Formula	Symmetry	Theory	Result
Sr₃Ir₄Si₄	I4̄3m	r2SCAN	unscreened Drude plasma frequency ħω_p 2.22 eV; energy of the lowest-lying plasmon 16.38 eV; fraction of incident sunlight absorbed by an opaque specimen 52 %; luminous transmittance of a 10 nm thick film 40 %; average interband dielectric loss factor ε″ over the 800–2500 nm band 29
MnNiSb₂	P3̄m1	r2SCAN	unscreened Drude plasma frequency ħω_p 4.45 eV; smallest principal Drude plasma energy ħω_p 3.93 eV; energy of the lowest-lying plasmon 16.28 eV; quasi-static Q_LSPR (−ε_1/ε_2) at 633 nm 0.34; fraction of incident sunlight absorbed by an opaque specimen 37 %; luminous transmittance of a 10 nm thick film 24 %
Pt₂RhSe₆	C2/m	r2SCAN+rVV10	unscreened Drude plasma frequency ħω_p 3.10 eV; smallest principal Drude plasma energy ħω_p 2.49 eV; energy of the lowest-lying plasmon 21.64 eV; fraction of incident sunlight absorbed by an opaque specimen 48 %; luminous transmittance of a 10 nm thick film 21 %; width of the hyperbolic frequency range 0.00 eV
NiPt	R-3m	r2SCAN	unscreened Drude plasma frequency ħω_p 7.06 eV; smallest principal Drude plasma energy ħω_p 4.93 eV; quasi-static Q_LSPR (−ε_1/ε_2) at 633 nm 0.72; fraction of incident sunlight absorbed by an opaque specimen 27 %; luminous transmittance of a 10 nm thick film 19 %; width of the hyperbolic frequency range 0.00 eV
IrPdSb4	P21/c	r2SCAN	unscreened Drude plasma frequency ħω_p 3.05 eV; smallest principal Drude plasma energy ħω_p 2.79 eV; energy of the lowest-lying plasmon 17.28 eV; fraction of incident sunlight absorbed by an opaque specimen 46 %; luminous transmittance of a 10 nm thick film 16 %; width of the hyperbolic frequency range 0.00 eV
Sc2MgPt4Ga	R-3m	r2SCAN	unscreened Drude plasma frequency ħω_p 6.11 eV; energy of the lowest-lying plasmon 12.36 eV; quasi-static Q_LSPR (−ε_1/ε_2) at 633 nm 1.8; fraction of incident sunlight absorbed by an opaque specimen 29 %; luminous transmittance of a 10 nm thick film 56 %; width of the hyperbolic frequency range 0.00 eV
AcRhSbO	P4/nmm	r2SCAN	unscreened Drude plasma frequency ħω_p 3.24 eV; smallest principal Drude plasma energy ħω_p 0.25 eV; energy of the lowest-lying plasmon 13.89 eV; fraction of incident sunlight absorbed by an opaque specimen 61 %; luminous transmittance of a 10 nm thick film 40 %; width of the hyperbolic frequency range 0.42 eV
La2Co2SnGeC	Cm	r2SCAN	unscreened Drude plasma frequency ħω_p 3.09 eV; smallest principal Drude plasma energy ħω_p 2.67 eV; energy of the lowest-lying plasmon 13.94 eV; fraction of incident sunlight absorbed by an opaque specimen 50 %; luminous transmittance of a 10 nm thick film 30 %; width of the hyperbolic frequency range 0.00 eV
KNb₄O₆	P4/mmm	r2SCAN	unscreened Drude plasma frequency ħω_p 3.48 eV; energy of the lowest-lying plasmon 12.62 eV; fraction of incident sunlight absorbed by an opaque specimen 59 %; luminous transmittance of a 10 nm thick film 37 %; width of the hyperbolic frequency range 0.00 eV; average interband dielectric loss factor ε″ over the 800–2500 nm band 6.8
MgPdSn3	C2/m	r2SCAN	unscreened Drude plasma frequency ħω_p 4.27 eV; smallest principal Drude plasma energy ħω_p 3.39 eV; energy of the lowest-lying plasmon 13.14 eV; quasi-static Q_LSPR (−ε_1/ε_2) at 633 nm 0.34; fraction of incident sunlight absorbed by an opaque specimen 30 %; luminous transmittance of a 10 nm thick film 15 %
Cu₂OSe	Cmcm	r2SCAN	unscreened Drude plasma frequency ħω_p 3.52 eV; smallest principal Drude plasma energy ħω_p 2.45 eV; energy of the lowest-lying plasmon 3.49 eV; width of the transparent window on the high-energy side of the plasmon 0.00 eV; quasi-static Q_LSPR (−ε_1/ε_2) at 633 nm 0.43; fraction of incident sunlight absorbed by an opaque specimen 45 %
ScRh₅	Cmmm	r2SCAN	unscreened Drude plasma frequency ħω_p 4.95 eV; smallest principal Drude plasma energy ħω_p 3.74 eV; energy of the lowest-lying plasmon 9.67 eV; quasi-static Q_LSPR (−ε_1/ε_2) at 633 nm 0.53; fraction of incident sunlight absorbed by an opaque specimen 27 %; luminous transmittance of a 10 nm thick film 13 %